Task: estimate the PBEsol ΔSCF on r2SCAN+rVV10 geometries result for a surface Hf atom (bonded to 5 O and F, and to Cl of the adsorbate; 3.4 Å below the adsorbate-free surface's top heavy atom) beside intact adsorbed TaCl5 on amorphous HfO2 with 6.7 F per nm² (coverage 0.84 per nm²) (remark: its lab check passed, but had no case like this; one small patch, and a learned potential made the glass; the surface is metastable, as it has a lower form; less sure for a transition metal in a compound).
Answer: Hf 4f7/2 CLS relative to the substrate component 0.49 eV